Simulation summary

## orthorhombic AlZnAsS (Pmn2_1)
hybrid DFT (HSE06) results
calculated direct gap E_g^dir: 2.59 eV

## hexagonal SnSmLi (P6_3mc)
DFT (r2SCAN) results
bulk modulus B_0: 55 GPa

## tetragonal SnZnAg2S4 (I-42m)
DFT (r2SCAN) results
ρ: 4.78 g/cm3
energy relative to competing phases: 19 meV atom⁻¹
experiment: SnZnAg2S4 (pirquitasite, I-4): density = 4.822 g/cm³ (calculated from X-ray cell, X-ray diffraction)

## Sr2PbO4-type SnCd2O4
AMSET without the carriers' screening of phonons (r2SCAN's bands fitted to HSE06's, with spin-orbit coupling) results
Fröhlich scattering fraction for electrons in the impurity-free crystal at 900 K: 99 %
ratio of the maximum n-type power factor along the best axis to the worst-axis power factor at the same carrier concentration (AMSET, 900 K): 1.0
peak n-type thermoelectric power factor S²σ at 900 K along the most favorable axis, from AMSET: 2.8 μW/(cm K²)
electrical conductivity σ calculated with AMSET for 10¹⁹ cm⁻³ electron doping at 900 K: 40 S/cm
AMSET carrier mobility at an n-type doping level of 10¹⁹ cm⁻³ and T = 900 K: 25 cm²/Vs

## tetragonal ordered InSb0.5P0.5 (P-4m2), temperature: 300
Boltzmann equation in r2SCAN+rVV10 results
average lattice thermal conductivity at room temperature (r2SCAN+rVV10): 9.27 W/m·K
κ_lat along the lowest-conductivity axis (T = 300 K, BTE, r²SCAN): 6.87 W/m·K
max-to-min anisotropy ratio of the phonon thermal conductivity at room temperature from r²SCAN BTE calculations: 1.52
mean fractional phonon linewidth at room temperature from r²SCAN Boltzmann transport calculations: 0.91 %
wave-like tunneling fraction of the lattice thermal conductivity at room temperature from the Boltzmann transport equation with r2SCAN: 0.54 %

## rhombohedral ZnPd4 (R-3m)
DFT (r2SCAN) results
remark: the magnetic order is undecided
total magnetic moment per atom: 0.00 μ_B/atom

## orthorhombic In2IrSr (Cmcm)
r2SCAN+rVV10, for the best-conducting or the mean polarisation results
remark: above a zero of ε1 at 1.50 eV that is too damped to count
lowest plasmon energy ħω_p (highest-conductivity or averaged polarization): 12.07 eV

## rhombohedral Fe4VTi5 (R-3m)
DFT (r2SCAN) results
calculated VBM–CBM gap: 0.00 eV

## rhombohedral SnAg3Te3 (R-3)
HSEsol results
total magnetic moment per atom: 0.00 μ_B/atom

## BaPt2Al (Pmmn)
DFT (r2SCAN) results
ρ: 9.70 g/cm3
energy relative to competing phases: 17 meV atom⁻¹
E_coh: 5.23 eV/atom
electronic DOS g(E_F): 0.36 per eV per atom

## tetragonal InZn2AgTe4 (I-42m)
r2SCAN+rVV10 results
largest principal value of the r2SCAN BTE lattice thermal conductivity tensor at room temperature: 3.79 W/m·K
isotope effect P = κ_pure/κ_nat − 1 on the lattice thermal conductivity at room temperature in vdW-corrected r2SCAN: 0.9 %

## orthorhombic Ga2Ta4C (Pbam)
phonons alone in r2SCAN, at 300 K results
electron mean free path λ at room temperature (r2SCAN): 4.4 nm

## monoclinic PrCsP4O12 (P2_1/c)
r2SCAN0 results
remark: 4f moments left out
total magnetic moment per atom: 0.00 μ_B/atom

## orthorhombic AlTb2 (Pnma), (010) face
DFT (r2SCAN) results
E_surf: 1.16 J m-2

## trigonal Cu4NaS4 (P-3m1)
DFT (r2SCAN) results
cell volume per atom: 16.8 A^3/atom

## monoclinic ZnIrPr2 (P2_1/m)
DFT (r2SCAN) results
cell volume per atom: 24.8 A^3/atom

## monoclinic ZrNa2Se3 (C2/m)
DFT (r2SCAN) results
G: 26 GPa
tensile modulus: 64 GPa

## orthorhombic Hf3As2 (Pnma)
r2SCAN, for the best-conducting or the mean polarisation results
remark: above a zero of ε1 at 0.73 eV that is too damped to count
lowest plasmon energy ħω_p (highest-conductivity or averaged polarization): 19.49 eV

## AgZn2GaSe4 (I-42m)
TASK results
calculated energy difference ΔE_g between the smallest direct and fundamental band gaps in TASK: 0.00 eV

## trigonal SnCs2F6 (P-3m1)
strained cells' levels (r2SCAN, without spin-orbit coupling) results
hole deformation potential: 1.0 eV

## cubic Tm2CaO4 (Fd-3m)
hybrid DFT (HSE06) results
BTE-calculated κ_latt in the direction of easiest heat flow at room temperature (DFT-HSE06): 14.74 W/m·K

## orthorhombic TaBiO4
DFT (r2SCAN) results
optical dielectric constant calculated with r2SCAN: 5.28

## tetragonal Pt7YGe2 (I4/mmm)
isotropic Eliashberg theory in PBEsol results
isotropic Eliashberg T_c: 0.0 K

## rhombohedral WTaAgO6 (R3)
hybrid DFT (HSE06) results
ΔH_f: -2.08 eV/atom

## Li2Cu7Ga3 (I4/mmm)
isotropic Eliashberg theory in PBEsol results
isotropic Eliashberg T_c: 0.1 K

## rhombohedral Y2CH (R-3m), (10-17) face
DFT-PBEsol results
E_surf: 1.06 J m-2

## Y4Ni3Rh (Pmm2)
DFT (r2SCAN) results
cell volume per atom: 20.4 A^3/atom

## cubic ordered In0.25Al0.75P (P-43m), temperature: 300, grain: 20
Boltzmann equation in PET-MAD, on a structure that the potential relaxed and DFT didn't results
MLIP-BTE ⟨κ_lat⟩ at room temperature: 32.99 W/m·K
maximum directional lattice thermal conductivity κ_lat at room temperature (BTE with MLIP force constants): 32.99 W/m·K
smallest principal value of the MLIP-based BTE lattice thermal conductivity tensor at room temperature: 32.99 W/m·K
κ_ph anisotropy ratio (max/min, 300 K, MLFF + BTE): 1.00
average isotopically pure lattice thermal conductivity at room temperature (BTE, machine-learning potential): 33.08 W/m·K
avg. phonon linewidth/frequency (300 K, BTE, ML potential): 0.44 %

## BiCd2O2(AsO4) (Cmc21)
DFT (r2SCAN) results
ρ: 7.09 g/cm3
energy relative to competing phases: -25 meV atom⁻¹
E_coh: 3.81 eV/atom

## tetragonal InSrAs (P4/nmm)
r2SCAN+rVV10 results
bulk modulus B_0: 37 GPa

## chalcopyrite InAgSe2 (I-42d)
DFT (r2SCAN) results
G: 14 GPa
tensile modulus: 37 GPa

## brownmillerite-type Al2Ca2O5, (010) face
r2SCAN+rVV10 results
E_surf: 1.81 J m-2